When the reaction Ru(EtCp)2 → C14H17Ru* + H* (by C-H scission; Ru(EtCp)2 = bis(ethylcyclopentadienyl)ruthenium) at a full inhibitor layer of (dimethylamino)trimethylsilane (bound by SiMe3(NMe2) → SiC5H14N* + ½ H2; 2.2 per nm²) on bare (10$\bar{1}$0) face of ruthenium (0.92 nm² supercell, gas pressure 10 Pa) is calculated with transition-state theory on rev-vdW-DF2//r2SCAN+rVV10 (remark: not checked against measurements; its electronic state is in doubt; r2SCAN+rVV10's magnetism here may be an artefact; with estimated vibrations), the Arrhenius activation energy of the reaction from the adsorbed state (250 °C) is 0.54 eV, the log10 of the rate constant of the reaction from the adsorbed state in s⁻¹ (250 °C) is 8.4, the log10 of the reverse rate constant in s⁻¹ (250 °C) is 6.3 and the log10 of the reaction probability per collision (250 °C) is -1.7. When the reaction O-H* + Hf(NMe2)4 → O-Hf(NMe2)3* + HNMe2 (Hf(NMe2)4 = tetrakis(dimethylamido)hafnium) at a full inhibitor layer of FC6H4NH2 (bound by FC6H4NH2 + OH* → C6H5NF* + H2O; 3.3 per nm²) on a-HfO$_2$ with an OH site density of 6.7 sites/nm² (1.19 nm² supercell, gas pressure 10 Pa) is calculated with transition-state theory on ωB97M-V//r2SCAN+rVV10 (remark: not checked against measurements; a surface atom is drawn up, over an unknown barrier; from a constrained structure, not a true saddle; one patch of a glass that a learned potential made; the inhibitors move aside, over an unknown barrier; with estimated vibrations), the Arrhenius activation energy of the reaction from the adsorbed state (250 °C) is 0.91 eV, the log10 of the rate constant of the reaction from the adsorbed state in s⁻¹ (250 °C) is 1.2, the log10 of the reverse rate constant in s⁻¹ (250 °C) is 7.2 and the log10 of the reaction probability per collision (250 °C) is -10.0. We ran transition-state theory on optB88-vdW//r2SCAN+rVV10 on the reaction Mo(cht)(CO)3 → Mo(cht)(CO)2* + CO* (and then CO leaves to the gas; Mo(cht)(CO)3 = tricarbonyl(cycloheptatriene)molybdenum) at a full inhibitor layer of ethanol (bound by EtOH → C2H5O* + ½ H2; 6.7 per nm²) on bare TiN(100) (1.78 nm² cell, gas at 10 Pa) (remark: not checked against measurements; a higher saddle may lie on the way; from a constrained structure, not a true saddle; its electronic state is in doubt; with estimated vibrations) and found that its log10 of the net rate per site in s⁻¹, ignoring competing reactions (150 °C) is -24.1, its log10 of the net rate per site in s⁻¹, ignoring competing reactions (250 °C) is -20.1 and its log10 of the net rate per site in s⁻¹, ignoring competing reactions (350 °C) is -17.4. When (cyclopentadienyl)tris(dimethylamido)hafnium adsorbed on w-CoO(0001) with a bridging OH density of 5.7 × 10¹⁴ cm⁻² (Co native oxide model) (simulation cell cross-section 1.40 nm²) is calculated with optB88-vdW//r2SCAN+rVV10 (remark: not checked against measurements; includes a rearrangement of the surface; this method nearly closes the oxide's gap), the molecular adsorption energy (negative if bound) is -1.64 eV. When the reaction RuO4 → RuO3* + O* at a full inhibitor layer of isopropanol (bound by iPrOH → C3H7O* + ½ H2; 3.4 per nm²), less one molecule per cell, on bare Cu(111) (1.48 nm² cell, gas at 10 Pa) is calculated with transition-state theory on r2SCAN+rVV10 (remark: not checked against measurements; with estimated vibrations), the Arrhenius activation energy of the reaction from the adsorbed state (250 °C) is 0.71 eV, the log10 of the prefactor of the reaction from the adsorbed state in s⁻¹ (250 °C) is 13.2, the log10 of the rate constant of the reaction from the adsorbed state in s⁻¹ (250 °C) is 6.3, the log10 of the reverse rate constant in s⁻¹ (250 °C) is 9.6 and the log10 of the forward rate per site in s⁻¹, ignoring the reverse reaction (250 °C) is 4.2. When MoO2Cl2 adsorbed on a full inhibitor layer of benzoic acid (bound by PhCOOH + OH* → C7H5O2* + H2O; 3.4 per nm²), less one molecule per cell, on a-SiO$_2$ with an OH site density of 4.1 sites/nm² (1.45 nm² supercell, gas pressure 10 Pa) is calculated with transition-state theory on rev-vdW-DF2//r2SCAN+rVV10 (remark: not checked against measurements; one patch of a glass that a learned potential made; the slab has a lower form; with estimated vibrations), the log10 of the equilibrium fractional coverage by the intact molecule, ignoring reactions (400 °C) is -8.4. We ran transition-state theory on rev-vdW-DF2//r2SCAN+rVV10 on the reaction MoCl5 → MoCl5* (between the inhibitors) at a full inhibitor layer of 1-octanethiol (bound by OctSH → C8H17S* + ½ H2; 6.1 per nm²), less one molecule per cell, on bare (110) face of tungsten (1.48 nm² supercell, gas pressure 10 Pa) (remark: not checked against measurements; from a constrained structure, not a true saddle; the adsorbed precursor is ionized, so this holds only at about one per cell; the inhibitors move aside, over an unknown barrier; the top may be a constrained point on the way into the layer; with estimated vibrations) and found that its log10 of the net rate per site in s⁻¹, ignoring competing reactions (250 °C) is -0.7, its log10 of the net rate per site in s⁻¹, ignoring competing reactions (400 °C) is -0.7 and its log10 of the net rate per site in s⁻¹, ignoring competing reactions (550 °C) is -0.7.